DFT results

FeCo4Mn in P6/mmm | PBEsol+SOC (remark: doubtful) | calculated E_gap: 0.00 eV